1. metal-insulator-metal stack (amorphous Al2O3, TiN(001) electrodes, O excess of 5.2 atoms/nm²), N atom (bonded to 5 Ti at 2.07 to 2.20 Å; 3.1 Å from the defect's centre; in the electrode's outer plane) at N on O's site (1.9 Å into the amorphous Al2O3 from the electrode's outer plane) in a stack: PBEsol ΔSCF on r2SCAN geometries (remark: atoms' shifts narrowly missed their lab check; one small model of the interface; the stack has a lower, rebuilt form) N 1s XPS peak position in binding energy (EF = 0, calibrated to one measured peak) 396.65 eV, N 1s XPS peak shift on the binding-energy scale, measured from the mean position inside the defect-free electrode -0.85 eV, initial-state (IS) core-level shift ΔEIS of N 1s, with the mean binding energy inside the electrode of the defect-free system taken as zero -0.77 eV, screening term of ΔBE(N 1s) vs. avg. BE inside the electrode without the defect -0.08 eV